DFT results

Calculations on TiNiP2 in P4/nmm with r²SCAN yield a nearest neighbours (Ni–P) of 2.24 Å, a nearest neighbours (P–P) of 2.47 Å and a nearest neighbours (Ti–P) of 2.57 Å.
Calculations on C18H24CuN6O10 in P-1 with r2SCAN+rVV10 yield a nearest neighbours (H–O) of 0.97 Å, a nearest neighbours (H–C) of 1.08 Å, a nearest neighbours (C–O) of 1.25 Å, a nearest neighbours (N–C) of 1.30 Å, a nearest neighbours (C–C) of 1.38 Å and a nearest neighbours (N–Cu) of 1.96 Å.